DFT results

[r²SCAN] V₄Cu₃S₈ [Cm, monoclinic], neutral S vacancy defect, under S-rich growth conditions, 2a site at x = 0.09, y = 0, z = 0.79: defect formation energy = 2.14 eV
[r2SCAN+rVV10] Cr₄AlCuTe₈ [F4̄3m, cubic], neutral Te vacancy defect, 16e (0.87, 0.87, 0.87), Te-rich environment: defect formation energy = 2.68 eV
[r²SCAN] FeAl6 [Cmcm], neutral Al vacancy, site 8f at 0 0.35 0.1, Al-rich: defect formation energy = 0.40 eV
[r²SCAN] LaIr2Si2 [P4/nmm], neutral Si vacancy, site 2b at 0.75 0.25 0.5, Si-rich: defect formation energy = 2.27 eV
[r²SCAN] BaB2Se6 [Cmce], neutral Ba vacancy, Ba-rich: defect formation energy = 6.85 eV
[r²SCAN] Ni₂LaB₂C [I4/mmm, tetragonal], neutral Ni vacancy defect, under nickel-rich conditions: defect formation energy = 1.44 eV
[r²SCAN] ZnC₄O₄·2H₂O [C2/c, monoclinic], neutral O vacancy defect, 8f site at (0.11, 0.13, 1.0), O-rich conditions: defect formation energy = 3.55 eV
[r²SCAN] Rh₃TmC [Pm3̄m, cubic], neutral Tm vacancy defect, under thulium-rich conditions: defect formation energy = 4.90 eV
[r²SCAN] NiCr2S4 [C2/m], neutral Ni vacancy, Ni-rich: defect formation energy = 1.34 eV
[r²SCAN] orthorhombic Cu₂GeSe₃, neutral Se vacancy defect, 2b site (0, 0.5, 0.26), under Se-rich conditions: defect formation energy = 1.56 eV
[r²SCAN] Mo2C [P-31m], neutral C vacancy, site 2d at 1/3 2/3 0.5, C-rich: defect formation energy = 0.59 eV
[r²SCAN] AgMg2AlS4 [I-42m], neutral S vacancy, S-rich: defect formation energy = 3.67 eV
[r²SCAN] Fe₆ZrGe₄ [R3̄m, rhombohedral], neutral Ge vacancy defect, Wyckoff position 6c at (0, 0, 0.13), Ge-rich limit: defect formation energy = 1.69 eV
[r²SCAN] C40 TaSi2 [P6422], neutral Ta vacancy, Ta-rich: defect formation energy = 3.51 eV
[r²SCAN] Sr3Al3TaSi2O14 [P321], neutral Ta vacancy, Ta-rich: defect formation energy = 17.00 eV
[r²SCAN] B19 PdTi, neutral Pd vacancy defect, under palladium-rich conditions: defect formation energy = 2.60 eV